Computed values

DFT-r2SCAN run on Sc2MnPtC (P4/mmm) finished: permittivity at 633 nm (ε1) = 0.48, permittivity at 633 nm (ε2) = 11
DFT-r2SCAN run on ScZrIrZn (F-43m) finished: permittivity at 633 nm (ε1) = -1.3, permittivity at 633 nm (ε2) = 12
DFT-r2SCAN run on La4RuZn (F-43m) finished: permittivity at 633 nm (ε1) = -8.3, permittivity at 633 nm (ε2) = 23
DFT-r2SCAN run on Sr3In9Ge2 (Immm) finished: permittivity at 633 nm (ε1) = -7.1, permittivity at 633 nm (ε2) = 23
DFT-r2SCAN run on Ca3Pd2Ga7 (R-3m) finished: permittivity at 633 nm (ε1) = -9.3, permittivity at 633 nm (ε2) = 13
DFT-r2SCAN run on YRh3Ge2 (Imma) finished: permittivity at 633 nm (ε1) = -3.7, permittivity at 633 nm (ε2) = 21
DFT-r2SCAN run on Sc4Pt2Au (R-3m) finished: permittivity at 633 nm (ε1) = -5.6, permittivity at 633 nm (ε2) = 10
DFT-r2SCAN run on copper germanide (Imm2) finished: permittivity at 633 nm (ε1) = -14, permittivity at 633 nm (ε2) = 23
DFT-r2SCAN run on Y2Hf3Zn2 (R3m) finished: permittivity at 633 nm (ε1) = 1.2, permittivity at 633 nm (ε2) = 23
DFT-r2SCAN run on Ca2RhIrSi2 (Ibam) finished: permittivity at 633 nm (ε1) = 1.1, permittivity at 633 nm (ε2) = 13
DFT-r2SCAN run on Nb2RhZn (Pmmm) finished: permittivity at 633 nm (ε1) = -5.5, permittivity at 633 nm (ε2) = 26
DFT-r2SCAN run on Sm2Pd2Pb (P4/mbm) finished: permittivity at 633 nm (ε1) = 1.1, permittivity at 633 nm (ε2) = 16
DFT-r2SCAN run on Ca2Cu7Ga (P-4m2) finished: permittivity at 633 nm (ε1) = -15, permittivity at 633 nm (ε2) = 8.7
DFT-r2SCAN run on CaLaPd2P2 (P63/mmc) finished: permittivity at 633 nm (ε1) = 3.6, permittivity at 633 nm (ε2) = 10
DFT-r2SCAN run on NbNiCuZn (F-43m) finished: permittivity at 633 nm (ε1) = 5.1, permittivity at 633 nm (ε2) = 26
DFT-r2SCAN run on Ir8In (I4/mmm) finished: permittivity at 633 nm (ε1) = -15, permittivity at 633 nm (ε2) = 36
DFT-r2SCAN run on ZrIrCu2 (I4/mmm) finished: permittivity at 633 nm (ε1) = 21, permittivity at 633 nm (ε2) = 19
DFT-r2SCAN run on CaPd2As2 (P4/nmm) finished: permittivity at 633 nm (ε1) = -8.9, permittivity at 633 nm (ε2) = 9.5
DFT-r2SCAN run on Sc2IrAuGa4 (Amm2) finished: permittivity at 633 nm (ε1) = 1.7, permittivity at 633 nm (ε2) = 23
DFT-r2SCAN run on La2Rh4PtGe3 (P-4m2) finished: permittivity at 633 nm (ε1) = -3.5, permittivity at 633 nm (ε2) = 18
DFT-r2SCAN run on ScAgAl (P-62m) finished: permittivity at 633 nm (ε1) = -3.2, permittivity at 633 nm (ε2) = 23
DFT-r2SCAN run on MgTiIr4Zn2 (P4/mmm) finished: permittivity at 633 nm (ε1) = 8.0, permittivity at 633 nm (ε2) = 19
r2SCAN+rVV10 run on La4Cu3Bi8 (P-4m2) finished: permittivity at 633 nm (ε1) = 6.2, permittivity at 633 nm (ε2) = 14
DFT-r2SCAN run on ErCd (Pm-3m) finished: permittivity at 633 nm (ε1) = -0.20, permittivity at 633 nm (ε2) = 17
DFT-r2SCAN run on NbCuSi2 (P4/nmm) finished: permittivity at 633 nm (ε1) = 19, permittivity at 633 nm (ε2) = 27
r2SCAN+rVV10 run on LiSn3I8 (R-3m) finished: permittivity at 633 nm (ε1) = 6.7, permittivity at 633 nm (ε2) = 1.1
DFT-r2SCAN run on Pd2NbGa (P4/mmm) finished: permittivity at 633 nm (ε1) = -6.3, permittivity at 633 nm (ε2) = 16
DFT-r2SCAN run on Ca3In3Ga8 (Immm) finished: permittivity at 633 nm (ε1) = -7.1, permittivity at 633 nm (ε2) = 31
DFT-r2SCAN run on La3Rh2 (R-3c) finished: permittivity at 633 nm (ε1) = 2.2, permittivity at 633 nm (ε2) = 17
DFT-r2SCAN run on Ca2In3Si2 (C2/m) finished: permittivity at 633 nm (ε1) = -6.0, permittivity at 633 nm (ε2) = 23
DFT-r2SCAN run on PuRh2Si2 (I4/mmm) finished: permittivity at 633 nm (ε1) = -3.3, permittivity at 633 nm (ε2) = 19
DFT-r2SCAN run on SmFe4Al8 (I4/mmm) finished: permittivity at 633 nm (ε1) = 0.04, permittivity at 633 nm (ε2) = 18